Calculated properties

Task: estimate the DFT-HSE06 result for a vacancy on the Si site near the SiO$_{2}$-on-4H-SiC(1$\bar{1}$00) interface (in 4H-SiC, 3.7 Å from interface 1, site coordinated by 4 C) (remark: one site in one model).
Answer: net magnetic moment (spin only) in charge state -3 1 μB, shortest distance between C atoms on opposite sides of the vacancy, charge state -3 3.36 angstrom and Hirshfeld spin population of the most spin-polarized atom, C, charge state -3 0.55 μB